formula; space group; system; functional; remark; result
tetragonal Ag4Zn5; I4/mmm, #139; Zn-site Ni (next to 4 Ag and 8 Zn), substituted fraction x = 1/15; GGA-PBEsol; -; density of states within about 0.4 eV of the Fermi energy 0.290 states/eV per atom
orthorhombic Ni4Cu3Al; Pmm2, #25; Al-site Hg, substituted fraction x = 1/4; GGA-PBEsol; -; density of states within about 0.4 eV of the Fermi energy 0.862 states/eV per atom
tetragonal Y4AsTe3; I4/mmm, #139; -; PET-OMat-S (machine-learned potential); -; lowest q = 0 optical phonon frequency ν_opt (minus sign if imaginary) 39.91 cm⁻¹
WO3; Pm-3m; Cu substituting for W, 25% Cu; HSE06; doubtful: a missing or small moment may come from starting with too little spin, or none; computed energy of the lowest unoccupied state relative to the highest occupied state 0.000 eV
monoclinic Y3ScIn4N8; Cm, #8; In-site Cd (site 3 of 4), substituted fraction x = 1/8; HSE06; -; "computed largest gap near E_F 1.477 eV; computed energy of the lowest unoccupied state relative to the highest occupied state 0.000 eV; net μ_spin per cell 1 μ_B; largest atomic spin magnetic moment 0.261 μ_B"
rhombohedral Sr2AsI; R-3m, #166; (11-20)-oriented surface, 9.1 Å thick film; EV93; -; E_vac − E_VBM 3.19 eV
rhombohedral CsRb2YI6; R3, #146; -; LDA; -; "computed largest gap near E_F 3.445 eV; computed energy of the lowest unoccupied state relative to the highest occupied state 3.445 eV"
monoclinic Li2HgSnS3Te; Cm, #8; -; PET-OMAD-S+D3(BJ) (machine-learned potential); -; "G_Hill 13.79 GPa; Hill Young's modulus E_H 37.09 GPa; ω_max(Γ) of the simulation cell 431.7 cm⁻¹; ν_VRH 0.345; longitudinal wave velocity of the polycrystalline aggregate 3.415 km/s; v_t (polycrystal) 1.662 km/s"
tetragonal Zr5Ru; P4/mmm, #123; Zr-site Hf (site 3 of 3), substituted fraction x = 1/20; r2SCAN+SOC; -; density of states within about 0.4 eV of the Fermi energy 1.061 states/eV per atom
GdCuO2; R-3m; (11-20) surface, 3.6 Å film; GGA-PBEsol; -; surface formation energy 0.79 J m-2
monoclinic ordered Hg0.5Zn0.5S0.5Se0.5; Pm, #6; (010)-oriented surface, 10.1 Å thick film; HSE06; -; computed minimum direct band gap 2.033 eV
cubic TbCu4In; F-43m, #216; Tb-site Y, substituted fraction x = 1/4; r²SCAN; -; "density of states within about 0.4 eV of the Fermi energy 0.267 states/eV per atom; spin polarisation near the Fermi level -39.12 %; net μ_spin per cell 18.04 μ_B; largest atomic spin magnetic moment 5.850 μ_B"
tetragonal Cr2NiB2; P4/mbm, #127; neutral B on the Ni site, 40-atom supercell, elemental reference states; AM05; doubtful: it includes the strain energy of another functional's geometry; defect formation enthalpy ΔH_f 0.98 eV
CrRu2Zn; P4/mmm; (110) surface, 8.1 Å film; HSE06; -; computed bandgap energy 0.00 eV
monoclinic Ag2Ga2Se3Po; C2, #5; -; r²SCAN; -; "lattice constant a 12.79 angstrom; lattice parameter b 6.053 angstrom; unit-cell edge length c 6.273 angstrom"
trigonal SnNi2Se3; P-3m1, #164; -; SevenNet-l3i5 (machine-learned potential); -; "G_Hill 12.86 GPa; Hill Young's modulus E_H 34.25 GPa; second-order elastic constant C11 73.17 GPa; second-order elastic constant C12 35.49 GPa; second-order elastic constant C13 20.98 GPa; second-order elastic constant C33 34.63 GPa"
RhAuGa3; C2/m; -; HSE06; -; computed bandgap energy 0.00 eV
monoclinic WMo2SnS8; Pm, #6; two-dimensional crystal, 1L; r2SCAN+D3(BJ); doubtful; vacuum work function 5.84 eV
tetragonal Cs3CdBr5; I4/mcm, #140; Cd-site Ga, substituted fraction x = 1/4; PBEsol+D3(BJ); doubtful: it includes the strain energy of another functional's geometry; substitution energy 1.01 eV
rhombohedral MgNi4O8; R-3m, #166; -; HSE06; -; "computed largest gap near E_F 1.778 eV; computed energy of the lowest unoccupied state relative to the highest occupied state 1.778 eV; largest atomic spin magnetic moment 1.714 μ_B"
cubic Sc4Rh7Ge6; Im-3m, #229; Ge-site Bi, dopant: Bi, 16.7%; HSE06; -; density of states within about 0.4 eV of the Fermi energy 0.295 states/eV per atom
tetragonal BaAu3Si; I4mm, #107; Au-site Zn (9-fold site), substituted fraction x = 1/15; r²SCAN; -; substitution energy 0.35 eV
orthorhombic KCaClBr2; Cmcm, #63; (110)-oriented surface, 12.1 Å thick film; HSE06; -; computed minimum direct band gap 5.261 eV
BaThSb2; R-3m; (11-20) surface, 11.5 Å film; r2SCAN+SOC; -; computed bandgap energy 0.16 eV
β-PtO2; Pnnm; -; mTASK; -; computed minimum direct band gap 1.251 eV
Sr3V2O5H2; Immm; -; r²SCAN; not the ground state; E_form -2.39 eV per atom
tetragonal Pd9CuZn2; P4/mmm, #123; -; r2SCAN+SOC; -; density of states within about 0.4 eV of the Fermi energy 0.808 states/eV per atom
orthorhombic Co2ZnSi; Cmmm, #65; -; GGA-PBEsol; doubtful: it relaxed to a cell whose proportions differ from the given one's by over 8%; "density of states within about 0.4 eV of the Fermi energy 0.513 states/eV per atom; G_Hill 92.06 GPa; Hill Young's modulus E_H 240.4 GPa; second-order elastic constant C11 342.0 GPa; second-order elastic constant C12 128.1 GPa; second-order elastic constant C13 179.4 GPa"
Hf4CuZn; P4/mcc; (101) surface, 5.9 Å film; HSE06; -; density of states within about 0.2 eV of the Fermi energy 0.927 states/eV per atom
trigonal KLi2AcBi2; P-3m1, #164; Li-site Zn, substituted fraction x = 1/8; MS-B86bl; doubtful: it includes the strain energy of another functional's geometry; substitution energy 0.93 eV
monoclinic CoCu3Sn6; P21/c, #14; (001)-oriented surface, 9.1 Å thick film; HSE06; -; computed bandgap energy 0.00 eV
VHf3NbC5; -; (010) film, about 9 Å thick (on the ordered crystal's own axes), with Ti for the outermost Nb; HSE06; -; vacuum work function 3.97 eV